First-principles data

| Crystal | Symmetry | Case | Theory | Remark | Result | observed |
|---|---|---|---|---|---|---|
| CaLiBi | P63/mmc | - | SevenNet-0 (machine-learned potential) | - | lowest optical phonon at the zone centre (negative if imaginary) -136.7 cm⁻¹ | - |
| HfPdHg2 | P4/mmm, no. 123 | - | GGA-PBEsol | doubtful | mean Fermi velocity 4.435 10⁵ m/s | - |
| WMoRuNi | Pmm2 | +0.8% uniaxial strain along [010] | r2SCAN meta-GGA | - | longest distance from W to its first shell of neighbours 2.747 Å; mean transverse strain -0.248 % | - |
| C25H20BrNO3 | P1 | - | rVV10 | - | computed band gap 2.98 eV | - |
| V3SbRh12 | Im-3m, no. 229 | - | r2SCAN meta-GGA | - | lattice constant a 7.633 Å; density 11.27 g/cm³; mean distance to the nearest neighbour 2.649 Å | - |
| Hf3NbSe8 | P-6m2, no. 187 | - | MS-PBEl | doubtful: it includes the strain energy of another functional's geometry | energy of formation -1.05 eV per atom | - |
| BaSrGeS4 | P21/m, no. 11 | -0.8% uniaxial strain along [100] | r2SCAN meta-GGA | doubtful | mean electron mass 0.85 electron masses | - |
| Cr4InGa | P4/nmm, no. 129 | - | r2SCAN+rVV10 | doubtful | net moment 0.02 μB per atom | - |
| VFeCoNi | Pmmm, no. 47 | - | GGA-PBEsol | doubtful | elastic Debye temperature 588.0 K | - |
| SbNiF6 | R-3, no. 148 | at 6 GPa | GGA-PBEsol | - | refractive index at 589 nm 1.201; extinction coefficient at 589 nm 1.376; extinction coefficient at 193 nm 0.748 | - |
| K2HgSiSe4 | I-42m, no. 121 | - | GGA-PBEsol | - | static permittivity 10.9 | - |
| CoPd3Ni4 | I4/mmm | - | WC | - | density of states within about 0.2 eV of the Fermi level 1.358 states/eV per atom; spin polarisation near the Fermi level -75.18 %; largest spin moment on one atom 1.876 μB | - |
| C2H6Zn | P21/c, no. 14 | at 2 GPa | HSE06+BSE | - | binding energy of the lowest direct exciton 1.242 eV; energy of the lowest bright exciton 4.795 eV; refractive index at 589 nm with excitons 1.962 | - |
| NiCuAl2 | P4/mmm, no. 123 | +2% biaxial strain in the (001) plane | PET-OMAD-S (machine-learned potential) | - | volume 12.4 Å³ per atom | - |
| Cu2In2S3Te | C2, no. 5 | at 1 GPa | HSE06 hybrid DFT | - | volume 23.2 Å³ per atom | - |
| LaAg2GeSb | P4/nmm | - | GGA-PBEsol | doubtful | density of states within about 0.2 eV of the Fermi level 0.154 states/eV per atom | - |
| CdSn2HgSe4 | P2/m | - | r2SCAN meta-GGA | - | density of states within about 0.2 eV of the Fermi level 0.241 states/eV per atom | - |
| Sc2TaNbN4O2 | Pm, no. 6 | - | RPA@r2SCAN | - | energy of formation -1.88 eV per atom | - |
| C15 TaV2 | Fd-3m, no. 227 | - | SCAN | - | density of states within about 0.2 eV of the Fermi level 1.511 states/eV per atom | - |
| Zr4S2Se5Te | P3m1, no. 156 | - | r2SCAN meta-GGA | - | reflectance at 589 nm 38.55 %; refractive index at 589 nm 3.657; extinction coefficient at 589 nm 1.454; refractive index at 193 nm 1.716; extinction coefficient at 193 nm 1.953 | - |
| Ruddlesden–Popper Li2SrNb2O7 | I4/mmm, no. 139 | +1% biaxial strain in the (001) plane, other dimensions held | GW (G0W0@PBE) | - | computed band gap 2.98 eV | - |
| Sc4AsSe4 | C2/m, no. 12 | - | PET-OMAD-S (machine-learned potential) | - | lowest optical phonon at the zone centre (negative if imaginary) 83.06 cm⁻¹ | - |
| NbRu4Al3 | I41/amd, no. 141 | - | PET-MAD-S 1.6 (machine-learned potential) | - | bulk modulus 204 GPa | - |
| CaIrO3-type Al2O3 | Cmcm, no. 63 | at 1.5 GPa | HSE06 hybrid DFT | - | computed smallest direct gap 6.610 eV | Al2O3 (sapphire, R-3c) at ambient pressure: band gap 9.0 eV (300 K) |